DFT results

β-Si3N4 [P63/m], H_i-H_i pair, charge -1, spin 1/2, about Cs symmetry, nucleus: Si with 4 N at 1.71 to 1.74 Å, 5.58 Å from the atom with the most spin
functional: PBEsol on HSE06 geometries
remark: this charge is never the stable one
N↑ − N↓ in the atom's Voronoi cell: 0.004 electrons

Si-I, Pt_Si-As_Si pair, charge -1, spin 1, about C3v symmetry, nucleus: Si with 1 Pt at 2.31 Å and 3 Si at 2.33 to 2.36 Å, 2.31 Å from the atom with the most spin, mean of 3 alike
functional: r²SCAN on HSE06 geometries
remark: the ground state is unsure; sensitive to the k-mesh
N↑ − N↓ in the atom's Voronoi cell: 0.199 electrons

4H-SiC [P63mc], F_i-V_Si pair, 4H polytype, charge -1, spin 1, on the hexagonal site of Si, about Cs symmetry, nucleus: Si with 4 C at 1.82 to 1.90 Å, 1.82 Å from the atom with the most spin
functional: PBEsol on HSE06 geometries
N↑ − N↓ in the atom's Voronoi cell: 0.012 electrons

alpha-quartz SiO2 [P3221], H_i-Al_Si pair, charge +1, spin 1/2, about C1 symmetry, nucleus: Si with 4 O at 1.60 to 1.61 Å, 3.66 Å from the atom with the most spin
functional: DD-PBE0 on HSE06 geometries
remark: HSE06, which gave the structure, may spread the hole too far
N↑ − N↓ in the atom's Voronoi cell: -0.001 electrons

monoclinic HfO2, N_i-H_i pair, charge +1, spin 1/2, about C1 symmetry, nucleus: Hf with 7 O at 2.07 to 2.29 Å and 1 N at 2.69 Å, 2.69 Å from the atom with the most spin
functional: PBEsol on HSE06 geometries
remark: this charge is never the stable one
N↑ − N↓ in the atom's Voronoi cell: 0.000 electrons